Computed values

Ga2Al4N3Sb3 in P3m1, at 1.5 GPa | LDA | electronic DOS in a window of about ±0.4 eV centered on the Fermi energy 0.287 states/eV per atom
Mn5Si3 in P6_3/mcm, uniaxial strain ∥ [11-20]: +2% | r2SCAN | electronic DOS in a window of about ±0.4 eV centered on the Fermi energy 0.953 states/eV per atom
ScB2As3 in Cmc2_1, at 16 gigapascals | LDA | electronic DOS in a window of about ±0.4 eV centered on the Fermi energy 0.277 states/eV per atom
Fe15Co in Pm-3m, uniaxial strain ∥ [001]: +2% | PBEsol | electronic DOS in a window of about ±0.4 eV centered on the Fermi energy 0.842 states/eV per atom | electron spin polarization in an energy window around E_F 25.00 % | largest local magnetic moment (spin contribution) 2.347 μB | ΔE vs. the undeformed cell 2.618 meV per atom | uniaxial stress (tension positive) 3.617 GPa
Co2Si (dicobalt silicide) in Fm-3m, ferromagnetically ordered | PBE (remark: doubtful) | electronic DOS in a window of about ±0.4 eV centered on the Fermi energy 1.260 states/eV per atom | electron spin polarization in an energy window around E_F -25.36 %
Si2CGe in Cm, biaxial ε_∥ = +2.4%, (010) plane | PBE | electronic DOS in a window of about ±0.4 eV centered on the Fermi energy 0.230 states/eV per atom
Sn2Pt2SSe7 in P3m1 | rev-vdW-DF2 | electronic DOS in a window of about ±0.4 eV centered on the Fermi energy 0.175 states/eV per atom
La3TiSc2O9 in Cmmm | r2SCAN | electronic DOS in a window of about ±0.4 eV centered on the Fermi energy 0.402 states/eV per atom | electron spin polarization in an energy window around E_F 34.52 % | largest local magnetic moment (spin contribution) 0.527 μB
InAl5N5Sb in P3m1, +2% biaxial strain in the (0001) plane | PBEsol | electronic DOS in a window of about ±0.4 eV centered on the Fermi energy 0.133 states/eV per atom | ΔE vs. the undeformed cell 9.455 meV per atom | avg. in-plane stress (+ = tension) 5.569 GPa
Ti2Nb3CrN6 in P3m1 | PBE | electronic DOS in a window of about ±0.4 eV centered on the Fermi energy 0.422 states/eV per atom | electron spin polarization in an energy window around E_F -2.34 % | largest local magnetic moment (spin contribution) 2.112 μB
TaNbP2 in Pm | PBEsol | electronic DOS in a window of about ±0.4 eV centered on the Fermi energy 0.459 states/eV per atom
Au3Ag4In5 in Cm, biaxial ε_∥ = -2.25%, (010) plane | PBE | electronic DOS in a window of about ±0.4 eV centered on the Fermi energy 0.291 states/eV per atom